Computed values

FeCo₂Si [P4/mmm, #123] by PBEsol → electronic density of states near the Fermi level (within about 0.2 eV) 0.793 states/eV per atom, mean Fermi speed 2.595 10⁵ m/s, spin polarisation near the Fermi level -53.44 %, G_VRH 93.32 GPa, isotropic Young's modulus in the Voigt–Reuss–Hill (VRH) scheme 246.4 GPa, C11 378.7 GPa
ordered Ti₀.₈Zr₀.₂Fe [P4/mmm, #123] by LDA → electronic density of states near the Fermi level (within about 0.2 eV) 0.445 states/eV per atom
delta-NbNi₃, -3% [100] uniaxial strain by r2SCAN → electronic density of states near the Fermi level (within about 0.2 eV) 0.616 states/eV per atom, elastic strain energy 10.61 meV per atom, uniaxial tensile stress (negative in compression) -9.282 GPa
Pt₂B [Pnnm, #58] by HSE06 → electronic density of states near the Fermi level (within about 0.2 eV) 0.166 states/eV per atom
Cr₄Zn₂CO [P3̄m1, #164] by BLYP (remark: not the ground state; doubtful) → electronic density of states near the Fermi level (within about 0.2 eV) 0.959 states/eV per atom
LaRu2In2B [P4/mmm] by r2SCAN+SOC → electronic density of states near the Fermi level (within about 0.2 eV) 0.336 states/eV per atom
B2 HfIr by LDA → electronic density of states near the Fermi level (within about 0.2 eV) 0.863 states/eV per atom, mean Fermi speed 6.101 10⁵ m/s
Zr₃Ir₂RhAl₃ [P6̄2m, #189] by r2SCAN+SOC → electronic density of states near the Fermi level (within about 0.2 eV) 0.503 states/eV per atom
ZrTi₃Bi₂P₂ [P3m1, #156] by LDA → electronic density of states near the Fermi level (within about 0.2 eV) 0.385 states/eV per atom, G_VRH 70.23 GPa, isotropic Young's modulus in the Voigt–Reuss–Hill (VRH) scheme 176.8 GPa, C11 187.2 GPa, C12 81.65 GPa, C13 93.21 GPa
Rh5Ni [Cmmm], on the lattice of Rh5Pt by HSEsol → electronic density of states near the Fermi level (within about 0.2 eV) 0.699 states/eV per atom, spin polarisation near the Fermi level -8.49 %, max. atomic spin moment ms 1.222 μ_B
HfFePtSi₂ [I4̄m2, #119] by r2SCAN-L → electronic density of states near the Fermi level (within about 0.2 eV) 0.433 states/eV per atom
δ-AuSn [P63/mmc] by PBEsol → electronic density of states near the Fermi level (within about 0.2 eV) 0.328 states/eV per atom, mean Fermi speed 11.54 10⁵ m/s
YCr₂Ga₂ [I4/mmm, #139] by PBEsol → electronic density of states near the Fermi level (within about 0.2 eV) 0.620 states/eV per atom, max. atomic spin moment ms 2.381 μ_B
Zn₂BiI [P4/mmm, #123] by TM → electronic density of states near the Fermi level (within about 0.2 eV) 0.316 states/eV per atom, mean Fermi speed 8.991 10⁵ m/s
TaNiGa [P6̄2m, #189] by TM → electronic density of states near the Fermi level (within about 0.2 eV) 0.463 states/eV per atom
YNi₃B₂ [P6/mmm, #191], lattice fixed to that of YRh₃B₂ by vdW-DF2 → electronic density of states near the Fermi level (within about 0.2 eV) 0.793 states/eV per atom, max. atomic spin moment ms 0.001 μ_B
Ca₂CdPt₄Ge₃ [P4̄m2, #115] by rev-vdW-DF2 → electronic density of states near the Fermi level (within about 0.2 eV) 0.559 states/eV per atom
V₄CrMn₃ [P4/mmm, #123] by BEEF-vdW → electronic density of states near the Fermi level (within about 0.2 eV) 0.653 states/eV per atom
YHfFe₂CGe₂ [Cm, #8], at 5 GPa by r2SCAN → electronic density of states near the Fermi level (within about 0.2 eV) 0.453 states/eV per atom
LuPt5As [P4/mmm] by r2SCAN → electronic density of states near the Fermi level (within about 0.2 eV) 0.248 states/eV per atom, G_VRH 67.63 GPa, isotropic Young's modulus in the Voigt–Reuss–Hill (VRH) scheme 182.4 GPa, C11 275.9 GPa, C12 181.1 GPa, C13 148.7 GPa
Ni₂CuAl₄ [C2/m, #12] by HSEsol → electronic density of states near the Fermi level (within about 0.2 eV) 0.247 states/eV per atom
NiV₂Ge₂ [C2/m, #12] by PBEsol (remark: doubtful: the average over energy may be far from the value at the Fermi level itself, and can even change the other way) → electronic density of states near the Fermi level (within about 0.2 eV) 0.751 states/eV per atom
rock-salt HgSe [Fm-3m], at 6 GPa by r2SCAN → electronic density of states near the Fermi level (within about 0.2 eV) 0.462 states/eV per atom, mean Fermi speed 6.793 10⁵ m/s
Zr₂Pt₆B [Fm3̄m, #225], lattice fixed to that of V₂Pt₆B by LDA → electronic density of states near the Fermi level (within about 0.2 eV) 1.105 states/eV per atom